First-principles data

crystal  symmetry  case  theory  remark  result
Mn2SnF6  P-31m  (11-20) surface, 11.1 Å film  HSE03  -  magnetization M 1.11 Bohr magnetons per atom
Heusler LiNi$_2$Ge  Fm-3m  -  AM05  -  DOS near E$_F$ (about ±0.4 eV) 0.583 states/eV per atom
SrGa4O7  Pmn21  neutral O vacancy (site 4 of 4), 48-atom cell, from the pure elements  SevenNet-0+D3(BJ) (machine-learned potential)  -  ΔE$_f$ 4.72 eV
SrMg$_5$P$_4$  P-3m1  (11-20) slab, 6.3 Å thick  HSE06  -  E$_{vac}$ − E$_{VBM}$ 4.79 eV
Ti$_2$WMoS$_8$  Pmm2  neutral vacancy on the S sublattice (next to 2 Mo and 1 Ti), 24 atoms per supercell  optB88-vdW  -  DOS near E$_F$ (about ±0.4 eV) 0.472 states/eV per atom
In$_8$Al$_2$As$_8$BiSb  Pm  -  PET-MAD-S 1.6+D3(BJ) (machine-learned potential)  -  Hill-averaged shear modulus G$_H$ 23.64 GPa; isotropic Young's modulus in the Voigt–Reuss–Hill (VRH) scheme 62.06 GPa; highest Gamma-point phonon wavenumber of the calculated cell 356.9 cm-1; enthalpy of mixing ΔH$_{mix}$ from the R3m end members In$_4$AlAs$_4$Sb and In$_4$AlAs$_4$Bi -0.030 meV/atom; isotropic Poisson ratio (VRH) 0.312; aggregate compressional wave velocity V$_P$ 3.949 km s⁻¹
TaPd$_2$  Immm  Cr at the Pd position, substitution level 1/18  optB88-vdW  -  DOS near E$_F$ (about ±0.4 eV) 0.638 states/eV per atom; DOS spin polarization near E$_F$ -3.72 %; total spin magnetic moment of the cell 3.565 μB; largest atomic spin magnetic moment 2.958 μB
Y$_2$Pt$_3$ZnGa$_4$  C222  Cu at the Pt position (4-fold site), substitution level 1/9  r2SCAN+rVV10  -  ΔE$_{sub}$ 1.38 eV
Pb4CdS3Se2  R3m  (11-20) surface, 6.2 Å film  PBEsol  doubtful: the cell's symmetry or starting geometry may have kept it from a lower structure  electron affinity (EA) 4.17 eV
Ba$_3$Rh  Cmcm  (110) slab, 12.2 Å thick  r2SCAN  -  E$_{vac}$ − E$_F$ 2.33 eV
Sc$_4$NiCu$_2$Ga  R-3m  (11-20) slab, 11.4 Å thick  HSE06  -  calculated E$_{gap}$ 0.00 eV
Sr$_3$CaZn$_2$  P4/mmm  neutral interstitial N atom, 24-atom simulation cell, with respect to the elemental phases  BLYP  doubtful: it includes the strain energy of another functional's geometry  ΔE$_f$ -2.67 eV